Calculated properties

Calculations on LaO₈ScTa₂ (space group Cm, monoclinic) (+2% [100] uniaxial strain, lateral dimensions fixed) with BLYP (remark: doubtful) yield a directionally averaged hole effective mass (harmonic mean) of 5.001 mₑ.